Calculated properties

With r2SCAN, we obtain for non-crystalline W₇₈Al₂₂ (remark: a learned potential made the glass; some cells are partly ordered) a harmonic specific heat at 100 K of 0.106 J/g·K, a harmonic specific heat at 150 K of 0.131 J/g·K, a harmonic specific heat at 200 K of 0.144 J/g·K, a harmonic specific heat at 250 K of 0.151 J/g·K, a harmonic specific heat at room temperature of 0.156 J/g·K and a harmonic specific heat at 400 K of 0.160 J/g·K. Calculations on La₂O₃-doped HfO₂ glass (2.6 mol% La₂O₃) with r²SCAN+rVV10 (remark: a learned potential made the glass) yield a harmonic specific heat at 100 K of 0.117 J/g·K, a harmonic specific heat at 150 K of 0.172 J/g·K, a harmonic specific heat at 200 K of 0.216 J/g·K, a harmonic specific heat at 250 K of 0.248 J/g·K, a harmonic specific heat at room temperature of 0.272 J/g·K and a harmonic specific heat at 400 K of 0.302 J/g·K. Calculations on Al₀.₅₆Hf₀.₃₃Si₀.₁₁O₀.₆₉N₀.₆₉ glass with r²SCAN+rVV10 (remark: a learned potential made the glass) yield a harmonic specific heat at 100 K of 0.139 J/g·K, a harmonic specific heat at 150 K of 0.223 J/g·K, a harmonic specific heat at 200 K of 0.297 J/g·K, a harmonic specific heat at 250 K of 0.358 J/g·K, a harmonic specific heat at room temperature of 0.406 J/g·K and a harmonic specific heat at 400 K of 0.472 J/g·K. With r2SCAN, we obtain for non-crystalline Fe₉₀Nb₅Ta₅ (remark: a learned potential made the glass; some cells are partly ordered) a harmonic specific heat at 100 K of 0.215 J/g·K, a harmonic specific heat at 150 K of 0.289 J/g·K, a harmonic specific heat at 200 K of 0.327 J/g·K, a harmonic specific heat at 250 K of 0.347 J/g·K, a harmonic specific heat at room temperature of 0.359 J/g·K and a harmonic specific heat at 400 K of 0.372 J/g·K. With r²SCAN+rVV10, we obtain for Al₂O₃-MgO-SiO₂ glass (molar ratio 51.5:34.8:13.6) (remark: a learned potential made the glass) a harmonic specific heat at 500 K of 1.03 J/g·K and a harmonic specific heat at 600 K of 1.08 J/g·K. Calculations on amorphous Fe76B16Co8 with r2SCAN (remark: a learned potential made the glass) yield a harmonic specific heat at 100 K of 0.229 J/g·K, a harmonic specific heat at 150 K of 0.328 J/g·K, a harmonic specific heat at 200 K of 0.386 J/g·K, a harmonic specific heat at 250 K of 0.421 J/g·K, a harmonic specific heat at room temperature of 0.444 J/g·K and a harmonic specific heat at 400 K of 0.470 J/g·K. With r²SCAN+rVV10, we obtain for amorphous Al oxynitride with 47% N (remark: a learned potential made the glass) a harmonic specific heat at 500 K of 1.01 J/g·K and a harmonic specific heat at 600 K of 1.06 J/g·K. Calculations on ZnO-In₂O₃-GeO₂-Ga₂O₃ glass (molar ratio 70.1:9.6:16.9:3.4) with r²SCAN+rVV10 (remark: a learned potential made the glass) yield a harmonic specific heat at 500 K of 0.536 J/g·K and a harmonic specific heat at 600 K of 0.552 J/g·K.